Simulation summary

Q: What does LDA give for Sn2Ge3C (P3m1) (under biaxial strain of +1.2% in the (10-10) plane)?
A: The density of electronic states g(E) within roughly 0.2 eV on either side of the Fermi level is 0.126 states/eV per atom.

Q: What does GGA-PBEsol give for ordered Sc0.25In0.5Al0.25N (R-3m)?
A: The formation energy is -0.70 eV per atom.

Task: estimate the HSE03 result for Cu5AuGa2 (I4/mmm).
Answer: density of electronic states g(E) within roughly 0.4 eV on either side of the Fermi level 0.246 states/eV per atom

Task: estimate the LDA result for ordered Zn0.25Cd0.75Te (P-43m).
Answer: average volume per atom 31.9 Å^3/atom

Q: What does GGA-PBEsol give for Ga4C3 (R-3m) (under biaxial strain of -0.8% in the (0001) plane)?
A: The calculated direct gap E_g,dir is 1.252 eV.

Task: estimate the HSE12s result for Ba2CaSb2 (P-3m1) (on the lattice of Ba2SrSb2).
Answer: calculated band gap E_g 0.64 eV

Q: What does GGA-PBEsol give for TiNbCSi (Pmm2)?
A: The lowest q = 0 optical phonon frequency ν_opt (minus sign if imaginary) is 77.52 cm-1.

Task: estimate the PET-OMAD-S+D3(BJ) (machine-learned potential) result for Pb2ZnI6 (P-31m).
Answer: elastic stiffness c44 6.22 GPa and Hill-averaged Poisson ratio 0.329